a mean-field microkinetic model on rev-vdW-DF2 (worse than guessing on published processes) predicts that thermal ALD of Ru on the Ru(0001) surface from bis(cyclopentadienyl)ruthenium and (CH₃)₃CNH₂ (doses: 10 Pa for 2 s then 100 Pa for 10 s, with 5 s purges) (remark: this model missed its lab check; the model has no sink for the precursor's carbon, so any that stays limits growth; no growth of Ru, with solid C favoured; that may be false, as this functional puts deposition too far uphill) has a net growth per cycle (GPC) of Ru at 100 °C of 0.00 atoms/nm², a net growth per cycle (GPC) of Ru at 200 °C of 0.00 atoms/nm², a net growth per cycle (GPC) of Ru at 300 °C of 0.00 atoms/nm² and a net growth per cycle (GPC) of Ru at 400 °C of 0.00 atoms/nm².